Benchmark for hexagonal close-packed Tc

Longitudinal speed of sound. Calculations give 6.57 km/s with r2SCAN, 6.74 km/s with AM05, 6.63 km/s with rev-vdW-DF2, 6.594 km/s with PBE, 6.77 km/s with revPBE+D3, 6.44 km/s with revPBE, 6.41 km/s with RPBE, 5.969 km/s with PET-OMAD-S (machine-learned potential), 6.25 km/s with BLYP, 6.64 km/s with r2SCAN+D3, 6.54 km/s with optB88-vdW, 6.784 km/s with PBEsol, 6.84 km/s with LDA and 6.48 km/s with rVV10. In the lab it is 6220 m/s, or 6.22 km/s (hcp, polycrystal, 298 K).

Electron-phonon coupling. Calculations give 0.886 with PBEsol. Measurements give 0.78 (by McMillan's formula, from Tc with mu* = 0.13), 0.65 and 0.66 (by McMillan's formula).